Simulation summary

- In2S2Se [I41md]: DFT (r2SCAN) (remark: doubtful) harmonic average of the effective mass of holes over crystal directions 0.904 m0